At the DFT (r2SCAN) level, nitrogen on the silicon site (N_{Si}) in beta-Si3N4 (defect charge of -3) shows a Bader charge of Si (one atom 3.4 Å from the defect's centre) of 3.08 e, a Bader charge of N (one atom 3.4 Å from the defect's centre) of -2.31 e, a Bader charge of Si (one atom 3.5 Å from the defect's centre) of 3.07 e and a Bader charge of Si (one atom 3.8 Å from the defect's centre) of 3.07 e.
At the hybrid DFT (HSE06) level, the N_O defect in a-In-Zn-O (In/Zn = 5/1) (on O site, pre-defect bond distances to Zn/In/In = 1.90/2.09/2.22 Å) (remark: a learned potential made the glass; not checked against measurements, and a related check on crystals missed; one site in one model) shows a reaction energy of filling the O vacancy (negative if favourable) (from ½N2, charge 0 when empty and -1 when filled, Fermi level at the conduction band minimum) of 0.43 eV and a reaction energy of filling the O vacancy (negative if favourable) (from ½N2, charge +2 when empty and -1 when filled, Fermi level at the conduction band minimum) of 3.44 eV.
At the r2SCAN-D4//ωB97X-D3(BJ) level, the gas-phase dissociation H2S2 → HSS + H (parent molecule: disulfane) (remark: not checked against measurements) shows a bond dissociation energy at 0 K of 2.93 eV.
At the r2SCAN+rVV10//rev-vdW-DF2 level, the bond scission of adsorbed MoBr2 that gives MoBr* and Br* on molybdenum (110) (remark: the same calculation in rev-vdW-DF2 missed its lab check; the barrier may be too low, as DFT didn't follow the whole path) shows an activation barrier from the adsorbed reactant of 0.16 eV.
At the ωB97M-V/SMD//B3LYP-D4 level, aqueous-phase Si–N bond scission by F⁻/NH4⁺ in the SiN_x model cluster SiF3-NHSiH3 (associative reaction path, 1 M etchant as a preformed complex, 3 added explicit waters) (remark: this method missed its lab check) shows an electronic energy of the reactant complex relative to the separated reactants of -35.2 kJ/mol, an electronic energy of the first transition state relative to the separated reactants (Si-F forms) of -34.9 kJ/mol, an electronic energy of the first intermediate relative to the separated reactants (adduct) of -102.7 kJ/mol, an electronic energy of the second transition state relative to the separated reactants (Si-O forms) of -67.6 kJ/mol, an electronic energy of the second intermediate relative to the separated reactants (adduct) of -74.2 kJ/mol and an electronic energy of the third transition state relative to the separated reactants (H transfer) of -63.1 kJ/mol.
At the RPBE//r2SCAN+rVV10 level, the reaction Br* + H* → HBr(g) (recombinative desorption) at the two atoms of one dimer (Ge-Br and Ge-H) on otherwise H-covered Si(001)-2×1 (2.36 nm² cell) (remark: r2SCAN+rVV10 missed its lab check on barriers; the saddle may be that of another motion) shows an activation barrier of 1.72 eV, a reverse barrier (from the adsorbed products) of 0.01 eV and an overall barrier (largest rise from any state to a later one, desorption included) of 1.72 eV.
According to DFT (r2SCAN), an O atom (bonded to 2 In and 1 Ga; 3.95 Å from the defect) at an O vacancy (charge 0; the missing O was bonded to 3 In and 1 Zn; nearest metals In at 1.7 Å, Zn at 2.0 Å, In at 2.5 Å, In at 2.9 Å and In at 2.9 Å) in low-density amorphous InGaZnO4 (5.53 g/cm³) (remark: not checked against measurements; a learned potential made the glass; with the core hole its sign may differ) has an initial-state O 1s binding-energy shift (relative to its element's mean in the defect-free film) of 0.07 eV and an initial-state O 1s binding-energy shift (relative to the same atom without the defect) of -0.20 eV.
At the PBE0-D3(BJ) level, the gas-phase reaction Ga(NMe2)2(OH) → Ga(NMe2)2 + OH (remark: not checked against measurements) shows a bond dissociation enthalpy at 298 K of 419.9 kJ/mol and a reaction entropy at 298 K and 1 bar of 150 J/(mol K).
According to ωB97M-V//ωB97X-D3(BJ), the reaction W(CO)2(PH3)⁺(g) → W(CO)2(g) + PH3⁺(g) (remark: not checked against measurements; a ground state's spin is unsure) has a dissociation energy at 0 K of 4.84 eV.
At the DD-PBE0 on HSE06 geometries level, N on O's site in cubic Y2O3 (space group Ia-3) (charge +3, spin 1, about C1 symmetry, nucleus: Y with 5 O at 2.15 to 2.38 Å and 1 N at 2.45 Å, 2.45 Å from the atom with the most spin) (remark: this charge is never the stable one) shows a net spin on the atom (in its Voronoi cell) of 0.023 electrons.
According to PBEsol + Boltzmann transport, hcp Ru(11-20) with a flat, clean surface (surface cell area 80 Å²) (remark: the same calculation in r2SCAN missed its lab check) has a diffuseness 1 - p of electron scattering (share of drift momentum lost, 0 if specular) of 0.617, an added resistivity times thickness per surface of a thick film (averaged over current directions) of 4.77 μΩ cm nm, an added resistivity times thickness per surface of a thick film (current along [0001]) of 2.54 μΩ cm nm, an added resistivity times thickness per surface of a thick film (current along [1-100]) of 7.01 μΩ cm nm, a diffuseness 1 - p of electron scattering (share of drift momentum lost, 0 if specular) (before relaxation) of 0.638 and an added resistivity times thickness per surface of a thick film (if it were fully diffuse) of 7.73 μΩ cm nm.
At the DFT (r2SCAN) level, Yb-doped polar orthorhombic Hf0.5Zr0.5O2 (Pca2₁) with Yb on 12.5% of cation sites and charge-compensating vacancies on 3.12% of O sites (σ = 0, Hf14Zr14Yb4O62 SQS (one configuration), monodomain, direction 1 = longest axis, direction 3 = +P defined from the fluorite structure) (remark: not checked against measurements; functionals disagree widely) shows a piezoelectric constant d33 of -0.5 pm/V and a piezoelectric constant d33,f of a clamped film (along c) of -1.12 pm/V.
At the scalar-relativistic Hartree-Fock level, an isolated pair of neutral N and Ag atoms (lowest electronic state found, head-on collision, by centre-of-mass energy) (remark: not checked against measurements) shows a distance of closest approach (at 1000 eV) of 0.4361 Å and a distance of closest approach (at 3000 eV) of 0.2814 Å.
According to hybrid DFT (HSE06), a substitutional arsenic dopant neighboring an interstitial carbon atom (As_{Si}–C_{i}) in Si (net spin moment: 1 μB for charge 0, 0 μB for charge -1) (remark: it has rearranged away from the named sites; from an extrapolated curve; such barriers missed their lab check, and real ones can be far lower) has a classical capture barrier from the configuration-coordinate curves (hole capture at charge -1) of 1.90 eV.
At the ωB97M-V//r2SCAN+rVV10 level, AlMe2Cl adsorbed on hydroxylated α-Al2O3(0001), with 5.1 terminal OH and 5.1 bridging OH per nm² (adsorbed as the whole molecule, 0.73 per square nanometre) (remark: not checked against measurements) shows an adsorption energy (against half a free [AlMe2Cl]2 molecule) of -1.17 eV.
At the r2SCAN with HSE06 band edges level, P on Al's site in CuAu-ordered GaAlAs2 (space group P-4m2) (an ordered alloy) (remark: a charge may not be stable) shows a transition level above valence band (0/-1) of 1.77 eV and a transition level below conduction band (0/-1) of 0.08 eV.
At the DFT (r2SCAN) level, an In atom (bonded to 6 O; 3.78 Å from the defect) at interstitial H (charge -1; as a hydroxyl; nearest metals Ga at 2.3 Å, In at 2.4 Å, Ga at 2.6 Å, Zn at 2.6 Å and In at 2.6 Å) in amorphous In-Ga-Zn oxide (In:Ga:Zn = 1:2:1) (remark: such values missed their lab check, which had only other elements; a learned potential made the glass; metals trap two of the electrons, and in HSE06 such forms are almost never as stable as charge +1; includes a lasting rearrangement of the glass) shows a quadrupole coupling C_Q of ¹¹⁵In of 252 MHz and a field-gradient asymmetry η of 0.75.
According to DFT (r2SCAN), LiTaO3 (space group R3c) (LiNbO3-type structure, in shear on (0001) along [-1100], other stresses relaxed) (remark: not checked against measurements; approximate; only a few wavevectors were tested) has a true stress at the first instability (an elastic one) of 13.3 GPa and an engineering shear strain at the first instability of 16.1 %.
At the rev-vdW-DF2 level, the reaction COH* → CO* + H* on Mo/N-terminated β-Mo2N(001) (remark: not checked against measurements) shows a reaction energy (each species adsorbed separately) of -0.72 eV.
At the DLPNO-CCSD(T)/CBS//B3LYP-D4 plus ωB97M-V/SMD solvation level, the aqueous oxidation of the Si-Si bond of Si(SiH3)2(OH)-SiH3 (a cluster model of silicon) by HO2⁻ (3 further explicit waters, etchant at 1 mol/L, multistep oxidation) (remark: this method missed its lab check) shows a Gibbs energy barrier at 25 °C (largest rise from the reactants or any minimum reached first) of 37.2 kJ/mol and a log10 of the Eyring rate per bond in s⁻¹ (25 °C, 1 mol/L of etchant) of 6.3.
At the rev-vdW-DF2 level, SiH3* on Si-terminated t-WSi2(112) (remark: this method missed its lab check; some starts fell apart, so it may be short-lived) shows a formation energy (against SiH4(g) and H2(g)) of -0.83 eV.
At the DFT-PBEsol level, Ca-doped polar orthorhombic Hf0.5Zr0.5O2 (Pca2₁) with Ca on 3.12% of cation sites and charge-compensating vacancies on 1.56% of O sites (lattice-matched to the polar phase's (111) plane under -3% biaxial strain, own minimum-energy orientation, cation disorder from a single Zr16Hf15CaO63 SQS) (remark: not checked against measurements) shows a shortest edge of the pseudocubic cell of 5.006 Å, a middle edge of the pseudocubic cell of 5.027 Å and a longest edge of the pseudocubic cell of 5.177 Å.
At the scalar-relativistic ωB97M-V level, the N–Ti pair (neutral atoms, isolated) (vs. Ecm, classical scattering on the repulsive part of V(r), lowest state found) (remark: not checked against measurements) shows a momentum-transfer cross section (at 100 eV) of 1.93 Å², a momentum-transfer cross section (at 300 eV) of 1.15 Å², a momentum-transfer cross section (at 1000 eV) of 0.527 Å² and a momentum-transfer cross section (at 3000 eV) of 0.211 Å².
At the r2SCAN+rVV10//rev-vdW-DF2 level, the conversion of adsorbed CH3OH and adsorbed fluorine into adsorbed CH3O and adsorbed HF on Ir(111) (remark: not checked against measurements) shows a reaction energy (each species adsorbed separately) of 0.33 eV.
According to r2SCAN-D4//ωB97X-D3(BJ), the gas-phase dissociative ionization e⁻ + GaH3(py) → GaH2(py) + H⁺ + 2 e⁻ (py: pyridine) (remark: not checked against measurements) has a thermochemical threshold energy at 0 K of 16.82 eV.
According to RPBE, an ordered substitutional alloy with Sc occupying 1/6 of the Ga sites in GaN (space group P63mc) (WZ structure, P31m Ga5ScN6 cell, charge state q = 0, tension ∥ [0001], other σij = 0) has a true tensile stress (at 1% tensile strain) of 2.38 GPa, a true tensile stress (at 2.5% tensile strain) of 5.94 GPa, a true tensile stress (at 5% tensile strain) of 11.7 GPa, a true tensile stress (at 7.5% tensile strain) of 16.9 GPa, a true tensile stress (at 10% tensile strain) of 21.0 GPa and a true tensile stress (at 12.5% tensile strain) of 22.9 GPa.
At the collision-limit rate theory on r2SCAN-D4//ωB97X-D3(BJ) level, the gas-phase formation of NbH(CH3)3Cl and BH2Cl from Nb(CH3)3Cl2 and BH3 via ligand exchange (remark: not checked against measurements; no saddle was found, and the real rate may be far lower; the pair may be trapped as a complex) shows a log10 of an upper bound on the rate constant in cm³ molecule⁻¹ s⁻¹ (100 °C, high-pressure limit) of -18.1, a log10 of an upper bound on the rate constant in cm³ molecule⁻¹ s⁻¹ (200 °C, high-pressure limit) of -15.8, a log10 of an upper bound on the rate constant in cm³ molecule⁻¹ s⁻¹ (300 °C, high-pressure limit) of -14.3 and a log10 of an upper bound on the rate constant in cm³ molecule⁻¹ s⁻¹ (400 °C, high-pressure limit) of -13.3.
At the ωB97M-V//ωB97X-D3(BJ) level, the gas-phase reaction Ru(C2H5)Cp(CO) + C6H5OH → RuH(OC6H5)(C2H5)Cp(CO) (second reactant: a molecular model of a phenolic hydroxyl; surface modeled: an oxidised carbon mask, or a resist) (remark: not checked against measurements) shows an activation enthalpy at 298 K (from separated reactants, singlet path) of 86.1 kJ/mol.
At the RPBE level, an interstitial fluorine atom (F_{i}) in Al3Sc (space group Pm-3m) (remark: not checked against measurements) shows a formation energy relative to that of F's most stable site (extreme Al-rich limit, where a native defect costs no energy) of 0.87 eV, a formation energy relative to that of F's most stable site (extreme Sc-rich limit, where a native defect costs no energy) of 0.46 eV and a formation energy relative to that of F's most stable site (chemical potentials midway between their two extremes) of 0.09 eV.
At the r2SCAN ΔSCF on HSE06 geometries level, an O atom (bonded to 2 Si at 1.62 to 1.64 Å with an angle of 131°; 3.9 Å from the defect's centre; 1.7 Å into the Si from the interface) at a regular Si-Si bond with added H (charge 0; spin moment 1 μB; 0.5 Å into the Si from the interface) in a stack of SiO2 film on the Si(001) substrate in model 3 (remark: atoms' shifts narrowly missed their lab check; one small model of the interface; the mean of any spin-split line; the passivant doesn't stay bonded at the defect; the named bond stays whole, and another breaks) shows a core-level O 1s binding-energy shift (relative to the same atom without the defect) of 0.02 eV.
According to rev-vdW-DF2, the band of the twist of SiH2 bonded to Ge and Si (mixed with the rock of SiH3 bonded to Si; one mode per cell) at the reacting site after the step Si2H6(g) → Si2H5* + H* (at two bonded surface atoms (bare Ge and bare Ge)) on otherwise H-covered Ge(110) (1.4 nm² cell) (remark: not checked against measurements; the product may have lower forms) has an infrared intensity (per cell, field normal to the surface) of 1.1 km/mol.
At the ωB97M-V//ωB97X-D3(BJ) level, gaseous Se(OH)(OiPr) (name: hydroxo(isopropoxo)selenium) shows a Se 4p share of the orbital emptied by vertical ionization of 83 %, a O 2p share of the orbital emptied by vertical ionization of 11 % and a root-mean-square radius of the orbital emptied by vertical ionization of 1.5 Å.